formula	symmetry	case	functional	remark	result
Ni2In3	P-3m1	W substituting for Ni, 1 in 12	PET-OMat-S (machine-learned potential)	-	energy of substitution 2.77 eV
Fr2KFeF6	Fm-3m	Ag substituting for K, 1 in 4	r2SCAN	-	energy of substitution 3.97 eV
Cs3Rb2CuSb2	R-3m	(11-20) surface, 12.5 Å film	HISS	-	calculated minimum vertical band gap 0.876 eV
tetragonal HfCoAl₅ intermetallic	P4/mmm	-	PBEsol	-	electronic DOS in a window of about ±0.4 eV centered on the Fermi energy 0.350 states/eV per atom
BaAg4Sb2	P42/mnm	(100) surface, 8.5 Å film	HISS	-	electronic DOS in a window of about ±0.2 eV centered on the Fermi energy 0.203 states/eV per atom
orthorhombic Zr₃SiO	Cmcm	(100) face, film 3.5 angstroms in thickness	r2SCAN	-	electronic DOS in a window of about ±0.2 eV centered on the Fermi energy 0.493 states/eV per atom
hexagonal francium cobalt bromide (FrCoBr₃)	P6₃/mmc	neutral Br vacancy, 30-atom supercell, referenced to the pure elements	r2SCAN	-	defect formation energy 1.75 eV
tetragonal TaRh intermetallic	P4/mmm	(101) face, film 9.1 angstroms in thickness	HISS+SOC	doubtful: the cells may differ in a second way, such as a distortion that only some of them made, so their differences needn't come from the stated change	WF 4.71 eV
monoclinic ordered PbS₀.₅Se₀.₅	Cm	-	WC	doubtful: it includes the strain energy of another functional's geometry	heat of formation -0.53 eV atom⁻¹
tetragonal Ti₃MoNi₂ intermetallic	P4/mmm	-	EAM (force field)	doubtful: it relaxed to a cell whose proportions differ from the given one's by over 8%	atomic volume 15.1 Å^3/atom
tetragonal WAgCu intermetallic	I4mm	(110) face, film 13.5 angstroms in thickness	SCAN+rVV10	-	electronic DOS in a window of about ±0.2 eV centered on the Fermi energy 0.616 states/eV per atom
rhombohedral PbSnSSe	R3̄m	(101̄0) face, film 4.8 angstroms in thickness	r2SCAN	doubtful: a label or description may not fit the structure that was computed	conduction band minimum below the vacuum level 4.08 eV
orthorhombic ordered Mg₀.₅Zn₁.₅SiO₄	Imm2	neutral Si antisite on the Zn site (4-fold site), 28-atom supercell, referenced to the pure elements	HSE06	-	defect formation energy 2.90 eV
Ti2Ni	I4/mcm	neutral Ni vacancy, 24-atom cell	r2SCAN	-	average outward displacement of the defect's nearest neighbors -0.007 Å; maximum displacement of a host atom from its unrelaxed position 0.022 Å
orthorhombic SrAgZn₂In intermetallic	Imm2	(100) face, film 6.5 angstroms in thickness	r2SCAN+SOC	doubtful: it includes the strain energy of another functional's geometry	surface energy γ 0.79 J/m2
monoclinic zirconium titanium molybdenum carbide (Zr₃TiMoC₅)	Cm	neutral C vacancy (site 3 of 5), calculated in a cell of 30 atoms	PBEsol	-	electronic DOS in a window of about ±0.4 eV centered on the Fermi energy 0.284 states/eV per atom
tetragonal Mn₂IrCo₂NiGa₂	P4̄m2	-	r2SCAN	-	lattice parameter a 4.126 Å; lattice parameter c 5.819 Å; density ρ 10.36 g cm⁻³; mean nearest-neighbor separation 2.509 Å; average distance between Ni and its 8 nearest neighbours 2.497 Å
La4PSb3	Cmmm	-	HSE06	-	calculated band-gap energy 0.00 eV
monoclinic ordered HfTaSeTe₂.₅S₀.₅	Cm	-	r2SCAN	doubtful: the cells may differ in a second way, such as a distortion that only some of them made, so their differences needn't come from the stated change	electronic DOS in a window of about ±0.4 eV centered on the Fermi energy 0.323 states/eV per atom
rhombohedral Hf₂RhAl₃ intermetallic	R3̄m	substitutional Au on the Rh site, 1 in every 4 substituted	r2SCAN	-	lattice parameter a 5.268 Å; lattice parameter c 12.59 Å; mean distance between the dopant and its 6 nearest neighbours 2.644 Å; relative change in volume per atom 0.950 %
potassium zinc phosphide (KZnP)	-	(112̄0) slab, ~8 Å thick	N12	-	conduction band minimum below the vacuum level 2.06 eV
orthorhombic chromium manganese carbide (CrMn₂C)	Cmcm	(110) face, film 5.1 angstroms in thickness	PBEsol	doubtful	surface energy γ 3.96 J/m2
orthorhombic ordered Ba₀.₅Sr₀.₅Al	Cmcm	-	LDA	-	heat of formation -0.20 eV atom⁻¹
tetragonal V₄MnAl intermetallic	P4/mmm	(110) face, film 6.3 angstroms in thickness	r2SCAN+rVV10	doubtful	total magnetic moment per atom 0.40 μ_B/atom